Simulation summary

We ran r2SCAN+rVV10 on Fm-3m Pd(100) on R-3m Th3N4(0001) (remark: this method failed a lab check: work of separation) and found that its work of separation is 2.13 J/m².
When Cmc21 Rb2Se3(010) on P4mm PbTiO3(100) is calculated with r2SCAN+rVV10 with HSE06 band edges, the valence offset (film less substrate) is 0.87 eV and the conduction offset (film less substrate) is -0.44 eV.
We ran r2SCAN+rVV10 on I4/mmm Ca4P2O(101) on R-3 Te4O9(0001) and found that its work of separation is 1.59 J/m², its shortest distance across is 2.16 Å and its interface dipole is -1.76 eV.
When a film of cubic ScPtSb (110) on tetragonal Si$_{3}$Ge (112) [diamond structure (110)] is calculated with r2SCAN+rVV10, the work of separation is 2.00 J/m², the shortest distance across is 2.36 Å and the interface dipole is -0.76 eV.